NiCuAl3 (space group P3m1) by r²SCAN => (ρλ)_ab 13.53 10⁻¹⁶ Ω m², bulk resistivity × MFP, c direction 18.39 10⁻¹⁶ Ω m², polycrystalline Poisson's ratio ν (Hill average) 0.215, longitudinal acoustic velocity (polycrystalline average) 7.292 km s⁻¹, shear sound speed (polycrystalline) 4.394 km s⁻¹, Debye temperature ΘD from the average sound velocity 600.4 K